crystal; functional; remark; result
amorphous Sb32As13Te55; r2SCAN+rVV10; "a learned potential made the glass; this method failed its lab check; its conductivities tend to be low"; "κ_AF at 100 K 0.151 W/(m K); κ_AF at 150 K 0.157 W/(m K); κ_AF at 200 K 0.160 W/(m K); κ_AF at 250 K 0.161 W/(m K); κ_AF at 400 K 0.162 W/(m K); κ_AF at 500 K 0.162 W/(m K)"
a-La-Hf-Ta-O (cation ratio La:Hf:Ta = 61:34:5); r2SCAN+rVV10; "a learned potential made the glass; this method failed its lab check; its conductivities tend to be low"; κ_AF at 600 K 0.861 W/(m K)
a-In-Zn-Sn-Ge-O (cation ratio In:Zn:Sn:Ge = 30:29:27:14); r2SCAN+rVV10; "a learned potential made the glass; this method failed its lab check; its conductivities tend to be low"; κ_AF at 600 K 0.839 W/(m K)
a-IZO (In:Zn = 79:21); r2SCAN+rVV10; "a learned potential made the glass; this method failed its lab check; its conductivities tend to be low"; κ_AF at 600 K 0.929 W/(m K)
a-Al-Ge-O (cation ratio Al:Ge = 73:27); r2SCAN+rVV10; "a learned potential made the glass; this method failed its lab check; its conductivities tend to be low"; κ_AF at 600 K 1.44 W/(m K)
a-Sn-In-Ga-W-O (cation ratio Sn:In:Ga:W = 31:30:22:17); r2SCAN+rVV10; "a learned potential made the glass; this method failed its lab check; its conductivities tend to be low"; κ_AF at 600 K 0.786 W/(m K)
a-ITO (In:Sn = 67:33); r2SCAN+rVV10; "a learned potential made the glass; this method failed its lab check; its conductivities tend to be low"; κ_AF at 600 K 0.905 W/(m K)
amorphous Si58N29C8H5 at 2.353 g/cm³; r2SCAN+rVV10; "a learned potential made the glass; this method failed its lab check; its conductivities tend to be low"; κ_AF at 600 K 0.919 W/(m K)
amorphous germanium-antimony-selenium-sulfur (22 at.% Ge, 13 at.% Sb, 21 at.% Se and 44 at.% S); r2SCAN+rVV10; "a learned potential made the glass; this method failed its lab check; its conductivities tend to be low"; κ_AF at 600 K 0.172 W/(m K)
amorphous Ge44Se38Te18; r2SCAN+rVV10; "a learned potential made the glass; this method failed its lab check; its conductivities tend to be low"; "κ_AF at 100 K 0.153 W/(m K); κ_AF at 150 K 0.162 W/(m K); κ_AF at 200 K 0.166 W/(m K); κ_AF at 250 K 0.168 W/(m K); κ_AF at 400 K 0.170 W/(m K); κ_AF at 500 K 0.170 W/(m K)"
a-La₂₇Al₁₂.₉Ba₄.₄O₃₈.₄N₁₇.₃; r2SCAN+rVV10; "a learned potential made the glass; this method failed its lab check; its conductivities tend to be low"; κ_AF at 600 K 0.756 W/(m K)
amorphous boron-carbon-nitrogen (30 at.% B, 56 at.% C and 14 at.% N, 2.801 g/cc); r2SCAN+rVV10; "a learned potential made the glass; this method failed its lab check; its conductivities tend to be low"; "κ_AF at 100 K 0.462 W/(m K); κ_AF at 150 K 0.875 W/(m K); κ_AF at 200 K 1.29 W/(m K); κ_AF at 250 K 1.67 W/(m K); κ_AF at 400 K 2.45 W/(m K); κ_AF at 500 K 2.76 W/(m K)"